DFT results

* Ho5PdSb2 [Pnma, #62]: r2SCAN+rVV10 elongation of the equilibrium crystal shape 1.05, flatness of the Wulff polyhedron 1.084, Wulff area ratio A_{hkl}/A_total for the dominant form 19 %, mean specific surface energy of the Wulff polyhedron 1.22 J/m², formation energy of a 5 nm nanoparticle -0.734 eV per atom, equilibrium morphology sphericity 0.96
* Ni2MnGa [I4/mmm, #139]: r²SCAN elongation of the equilibrium crystal shape 1, flatness of the Wulff polyhedron 1.04, mean specific surface energy of the Wulff polyhedron 1.753 J/m², formation energy of a 5 nm nanoparticle -0.219 eV per atom, equilibrium morphology sphericity 0.92
* Zr5In3 [P63/mcm]: r²SCAN elongation of the equilibrium crystal shape 1, flatness of the Wulff polyhedron 1.06, Wulff area ratio A_{hkl}/A_total for the dominant form 39 %, mean specific surface energy of the Wulff polyhedron 1.582 J/m², formation energy of a 5 nm nanoparticle -0.058 eV per atom, equilibrium morphology sphericity 0.98
* CsK2BS3 [Pmmn, #59]: r2SCAN+rVV10 elongation of the equilibrium crystal shape 1.187, flatness of the Wulff polyhedron 1.19, Wulff area ratio A_{hkl}/A_total for the dominant form 52 %, mean specific surface energy of the Wulff polyhedron 0.27 J/m², formation energy of a 5 nm nanoparticle -1.136 eV per atom
* SrLaGa3 [Cmcm, #63]: r2SCAN+rVV10 elongation of the equilibrium crystal shape 1.01, flatness of the Wulff polyhedron 2.18, Wulff area ratio A_{hkl}/A_total for the dominant form 48 %, mean specific surface energy of the Wulff polyhedron 0.746 J/m², formation energy of a 5 nm nanoparticle -0.503 eV per atom, equilibrium morphology sphericity 0.82
* orthorhombic PdSi: r²SCAN elongation of the equilibrium crystal shape 1.13, flatness of the Wulff polyhedron 1.11, Wulff area ratio A_{hkl}/A_total for the dominant form 20 %, mean specific surface energy of the Wulff polyhedron 1.31 J/m², formation energy of a 5 nm nanoparticle -0.358 eV per atom, equilibrium morphology sphericity 0.95
* Mo2Cr [Cmcm, #63]: r²SCAN elongation of the equilibrium crystal shape 1.01, flatness of the Wulff polyhedron 1.02, mean specific surface energy of the Wulff polyhedron 2.92 J/m², formation energy of a 5 nm nanoparticle 0.472 eV per atom, equilibrium morphology sphericity 0.96
* Ca2Ni6P3 [P-62m, #189]: r²SCAN elongation of the equilibrium crystal shape 1.7, flatness of the Wulff polyhedron 1, Wulff area ratio A_{hkl}/A_total for the dominant form 60 %, mean specific surface energy of the Wulff polyhedron 1.12 J/m², formation energy of a 5 nm nanoparticle -0.568 eV per atom, equilibrium morphology sphericity 0.91